Calculated properties

compound  space group  case  theory  remark  surface energy [J/m²]
ordered Ga0.5Al0.5  C2/m, monoclinic  (1 0 0) surface plane, 14.2 Å slab  DFT (r2SCAN)  doubtful: it includes the strain energy of another functional's geometry  0.62